First-principles data

DFT-r2SCAN gives PaV31C31H in #12 a volume per atom of 9.2 Å³/atom.
r2SCAN+U predicts that Ni6OF10 in #2 has a bulk modulus of 109 GPa.
r2SCAN+rVV10 gives Ta2Ga5Al in P21 a net magnetic moment μ of 0.00 Bohr magnetons per atom.
DFT-HSE06 gives LiCdAlTe3 in #21 a calculated band gap of 2.39 eV.
DFT-r2SCAN gives ordered TiGe0.5Si1.5(1 1 0) surface in #5 a surface formation energy of 1.62 J/m².
DFT-r2SCAN predicts that KHf2TiN4 in #166 has a volume per atom of 12.7 Å³/atom.
DFT-r2SCAN predicts that Pt14ZnGe in #160 has a modulus of rigidity of 51 GPa and a modulus of elasticity of 143 GPa.
r2SCAN+rVV10 gives marcasite-type RuSb2 in #58 a modulus of rigidity of 90 GPa and a modulus of elasticity of 220 GPa.
r2SCAN+rVV10 predicts that Zr4Ni4Ge3Si in #215 has a volume per atom of 16.5 Å³/atom.
DFT-r2SCAN gives Hf2Zr2TiC3N2 in Cm a bulk modulus of 252 GPa.
DFT-r2SCAN predicts that CaRh2B2 in #70 has a net magnetic moment μ of 0.00 Bohr magnetons per atom.
DFT-r2SCAN gives Tm3Ni6Zn2 in #229 a formation energy from the elements of -0.48 eV atom⁻¹.